compound & case & theory & remark & result \\
\hline
α-cristobalite SiO2(101) with 4.9 Si-H per nm² & etch step (*O)3SiH + HCl(g) → (*O)3SiCl + H2(g) (HCl replacing H), 1.63 nm² cell & transition-state theory on RPBE//r²SCAN+rVV10 & r2SCAN+rVV10 missed its lab check on barriers & log10 of the rate of crossing the barrier in s⁻¹ (from the gas at 1 Torr, per free site, 25 °C) -29.8; log10 of the rate of crossing the barrier in s⁻¹ (from the gas at 1 Torr, per free site, 250 °C) -15.9; log10 of the rate of crossing the barrier in s⁻¹ (from the gas at 1 Torr, per free site, 600 °C) -8.3 \\
stepped Si(001)-2x1:H surface, SB steps, rebonded edge structure & reaction GeH2(g) + H* → GeH3* (insertion in a surface bond) at a surface Si atom that is rebonded to a step, 4.73 nm² cell & transition-state theory on ωB97M-V//r²SCAN+rVV10 with a CCSD(T) cluster correction & not checked against measurements & log10 of the rate of crossing the barrier in s⁻¹ (from the gas at 1 Torr, per free site, 800 °C) 4.5; log10 of the rate of crossing the barrier in s⁻¹ (from the gas at 1 Torr, per free site, 1000 °C) 4.2; log10 of the rate constant of crossing the barrier in s⁻¹ (from the adsorbed state, 400 °C) 10.3; log10 of the rate constant of crossing the barrier in s⁻¹ (from the adsorbed state, 600 °C) 10.9; log10 of the rate constant of crossing the barrier in s⁻¹ (from the adsorbed state, 800 °C) 11.2; log10 of the rate constant of crossing the barrier in s⁻¹ (from the adsorbed state, 1000 °C) 11.5 \\
(100)-(2×1) Si0.5Ge0.5 with one Cl on each dimer atom & etch step (*Ge)GeCl3 + Cl(g) → *Ge• + GeCl4(g) (Cl• breaking the last Ge-Ge back bond; once the site has reacted with 2 Cl2), at a site where one Ge atom starts bonded to Cl at 2.17, Cl at 2.17, Cl at 2.18, Ge at 2.57 Å, 1.22 nm² cell & transition-state theory on HSE06-D3(BJ)//r²SCAN+rVV10 & this method missed its lab check on barriers; a lower path may exist; includes the strain of a crowded layer; one random arrangement of the alloy; semilocal DFT tends to lower or remove radicals' barriers; without the halogen atom's spin-orbit coupling & log10 of the rate of crossing the barrier in s⁻¹ (from the gas at 1 Torr, per free site, 25 °C) 1.1; log10 of the rate of crossing the barrier in s⁻¹ (from the gas at 1 Torr, per free site, 250 °C) 2.4; log10 of the rate of crossing the barrier in s⁻¹ (from the gas at 1 Torr, per free site, 600 °C) 3.2 \\